Computed values

Within PBE, MnZnOS (#156) (uniaxial strain ε = -0.75% along [0001]) (remark: without LO-TO splitting) is found to have a highest Γ-point phonon frequency of 432 cm⁻¹.
Al$_2$NP (#156) (under biaxial strain of -2.4% in the (0001) plane) was studied in PBEsol (remark: doubtful: the k-mesh, or the interpolation on it, may be too coarse; without LO-TO splitting), where its highest Γ-point phonon frequency equals 647 cm⁻¹.
Within MACE-MPA-0 (machine-learned potential), ZrSnTe (P4/nmm) (remark: without LO-TO splitting) is found to have a highest Γ-point phonon frequency of 181 cm⁻¹.
MnFeNi$_6$ (#123) was studied in PET-OMat-S (machine-learned potential) (remark: without LO-TO splitting), where its highest Γ-point phonon frequency equals 283 cm⁻¹.